Calculated properties

NiSn in P2_1/m, lattice parameters set to CuSn values by SevenNet-l3i5 (machine-learned potential) → lowest optical phonon at the zone centre (negative if imaginary) 11.17 cm⁻¹
ordered K1.5Na0.5N2F in Cm by PBEsol → lowest optical phonon at the zone centre (negative if imaginary) 86.36 cm⁻¹
YCu3As2 in P-3m1, lattice parameters set to YCu3P2 values by r2SCAN → lowest optical phonon at the zone centre (negative if imaginary) 110.8 cm⁻¹
NaCdIrH6 in F-43m, on the lattice of NaMgIrH6 by r2SCAN → lowest optical phonon at the zone centre (negative if imaginary) 86.79 cm⁻¹, mean electronic relative permittivity 4.670, long-wavelength refractive index (mean over directions) 2.161, birefringence (extraordinary less ordinary index) 0.000